Computed values

the reaction ZrHCl3* + H* → ZrCl3* + H2* on Al-terminated D023-ZrAl3(110) / RPBE//rev-vdW-DF2 (remark: a stray imaginary mode, so a lower structure may lie near; no saddle was found on the path) / energy of the proposed path's top above the separately adsorbed reactants: 0.86 eV
reaction H2* + Cl* → HCl* + H* on Sc/Si-terminated ScSi(010) (axes c < a < b) / rev-vdW-DF2 (remark: this method missed its lab check; freeing the products takes more than this barrier; probably too high; no saddle, and the path may rise further; a reactant or product has no intact minimum) / energy of the proposed path's top above the separately adsorbed reactants: 2.03 eV